Calculated properties

CsLiI2 (space group P4/nmm); r2SCAN+D4; electron band mass: 0.76 m_0
In₂Al₃As₄Sb (space group R3m); LDA; electron band mass: 0.05 m_0
RbRhO₂ (space group R3̄m); M11-L; electron band mass: 1.02 m_0
La6N2O2SeS3 (space group Cm); PBEsol; electron band mass: 0.98 m_0
Rb3AlH6 (space group Fm-3m); WC; electron band mass: 0.36 m_0
Hg3As2Cl2 (space group P-1); LDA (remark: doubtful); electron band mass: 0.16 m_0
HgBeS₂ (space group Cm); PBEsol; electron band mass: 0.19 m_0
SiC3O8 (space group C2); N12; electron band mass: 0.93 m_0
CdZn₃SeTeS₂ (space group Pmm2); GLLB-SC; electron band mass: 0.14 m_0
CsLiS (space group P63/mmc); PBEsol; electron band mass: 0.33 m_0
CdIn2SiO6 (space group R-3); EV93; electron band mass: 0.23 m_0
NaSrAs (space group F4̄3m); r2SCAN; electron band mass: 0.20 m_0